DFT results

Within rev-vdW-DF2+SOC, v_In^× (site 1 of 2) in MgIn2HfO6 [R3] (40-atom supercell) is found to have a net spin magnetic moment per cell of 2.998 μB, a largest local spin magnetic moment μ_spin of 0.497 μB and a maximum absolute m_orb over all atomic sites of 0.006 μB.

Within r2SCAN+rVV10, Cl_O (site 3 of 4) in Ca3Mn2O7 [Cmc21] (1 in every 28 substituted) (remark: not the ground state) is found to have a net spin magnetic moment per cell of 25 μB and a largest local spin magnetic moment μ_spin of 2.813 μB.

Within r²SCAN, Ir_Ge^× in half-Heusler NbIrGe (48-atom supercell) is found to have a net spin magnetic moment per cell of 1 μB and a largest local spin magnetic moment μ_spin of 0.388 μB.

Zr_Ru^× in ZrRuIrAl [F-43m] (32-atom supercell) was studied in mBJ (remark: doubtful: the moment doesn't fit the electron count, so bands are partly filled on this k-mesh), where its net spin magnetic moment per cell equals 2.341 μB and its largest local spin magnetic moment μ_spin equals 0.866 μB.

Within MS1, Li_i^× in inverse spinel NiAl2O4 [Imma] (28-atom supercell) is found to have a net spin magnetic moment per cell of 7 μB and a largest local spin magnetic moment μ_spin of 1.668 μB.

Within GGA-PBEsol, N_O (site 2 of 3) in NaLi2AsO4 [Pmn21] (1 in every 16 substituted) is found to have a net spin magnetic moment per cell of 1 μB and a largest local spin magnetic moment μ_spin of 0.596 μB.

Within r²SCAN, P substituting for S in BeZnS2 [P-4m2] (1 in 16) is found to have a net spin magnetic moment per cell of 1 μB and a largest local spin magnetic moment μ_spin of 0.291 μB.

Sb substituting for Se (site 2 of 3) in HfPt2S3Se3 [P3m1] (1 in 12) was studied in rVV10 (remark: doubtful), where its net spin magnetic moment per cell equals 0.333 μB and its largest local spin magnetic moment μ_spin equals 0.097 μB.

A neutral La interstitial in CsLa2CuSe4 [Cmcm] (32-atom cell) was studied in r²SCAN (remark: doubtful: the moment doesn't fit the electron count, so bands are partly filled on this k-mesh), where its net spin magnetic moment per cell equals 2.111 μB and its largest local spin magnetic moment μ_spin equals 0.466 μB.

Within GGA-PBEsol, v_Al^× (site 6 of 6) in Al6PAs3Sb2 [P3m1] (48-atom supercell) (remark: doubtful: the moment doesn't fit the electron count, so bands are partly filled on this k-mesh) is found to have a net spin magnetic moment per cell of 0.515 μB and a largest local spin magnetic moment μ_spin of 0.039 μB.

Within r²SCAN, a neutral Mg interstitial in Mg3MnN3 [P-3] (42-atom cell) is found to have a net spin magnetic moment per cell of 0.001 μB and a largest local spin magnetic moment μ_spin of 2.191 μB.

Within GGA-PBEsol, Na_Fe in FeCo2Ga [Fm-3m] (1 in every 8 substituted) is found to have a net spin magnetic moment per cell of 33.42 μB and a largest local spin magnetic moment μ_spin of 2.762 μB.

Within SOGGA, v_N^× (site 4 of 4) in Al3N2P [Cm] (36-atom supercell) is found to have a net spin magnetic moment per cell of 0.920 μB and a largest local spin magnetic moment μ_spin of 0.054 μB.

Fe_Co in Li2CoSnS4 [Pc] (1 in every 4 substituted) was studied in r2SCAN+rVV10, where its net spin magnetic moment per cell equals 13 μB and its largest local spin magnetic moment μ_spin equals 3.457 μB.

Co_Si (site 3 of 3) in HP2-SiS2 [P21/c] (1 in every 12 substituted) was studied in GGA-PBEsol, where its net spin magnetic moment per cell equals 1 μB and its largest local spin magnetic moment μ_spin equals 0.673 μB.

Rh_Ru in NaRuF6 [R-3] (1 in every 4 substituted) was studied in GGA-PBEsol, where its net spin magnetic moment per cell equals 11 μB and its largest local spin magnetic moment μ_spin equals 1.525 μB.